Simulation summary

Q: What does PBEsol on HSE06 geometries give for Ge on N's site in β-Si3N4 [P63/m] (charge 0, spin 1/2, on the N site with 3 Si at a mean 1.73 Å, about C3h symmetry, nucleus: N with 3 Si at 1.71 to 1.74 Å, 3.04 Å from the atom with the most spin, mean of 6 alike) (remark: this charge is never the stable one)?
A: The ¹⁴N Fermi contact hyperfine constant is 5.59 MHz, the ¹⁴N dipolar HFCC A_dip (A∥ = A_iso + 2A_dip) is 0.84 MHz, the ¹⁴N quadrupole coupling constant e²qQ/h is -2.04 MHz and the net unpaired spin inside the atomic Voronoi polyhedron is 0.018 electrons.

Task: estimate the r²SCAN + Boltzmann transport with a constant relaxation time result for zirconium silicon telluride [P4/nmm] (relaxed using the r2SCAN functional) (remark: this method missed its lab check on Hall coefficients for a constant mean free path; without dispersion, so weakly bound layers or chains may lie too far apart; so anisotropic that a polycrystal's value can lie far from the mean).
Answer: weak-field ordinary Hall coefficient at 295 K with the magnetic field along the a axis -6.00 ×10⁻¹⁰ m³/C, low-field ordinary R_H (295 K, H ∥ c) 1.07 ×10⁻¹⁰ m³/C and ordinary R_H at 295 K (low-field limit, directional average, negative if electron-like) -3.65 ×10⁻¹⁰ m³/C